DFT results

BaLaCo2O6 (P4/mmm); PBEsol; density of states within about 0.2 eV of the Fermi energy: 0.812 states/eV per atom; spin polarisation near the Fermi level: -77.89 %